First-principles data

Q: What does transition-state theory on r2SCAN+rVV10 (no better than guessing on published processes) give for the initial uptake of MoCl5 after the inhibitor aniline (100 Pa; a layer with a one-molecule gap in each cell wherever it stays) on bare Mo(110) versus dried amorphous SiO2, with strained, exposed Si and 1.4 free OH per nm² (precursor at 10 Pa) (remark: this method missed its lab check on sticking probabilities; first steps on ideal surfaces, not a film's selectivity; one patch of a glass that a learned potential made; the slab has a lower form; this approach missed its lab check on selectivity; uptake on Mo(110) may be too high; uptake on dried SiO2 is rough)?
A: The log10 of the uptake rate on Mo(110) over that on dried SiO2 (250 °C) is 0.0, the log10 of the uptake rate on Mo(110) over that on dried SiO2 (400 °C) is 0.0 and the log10 of the uptake rate on Mo(110) over that on dried SiO2 (550 °C) is 0.0.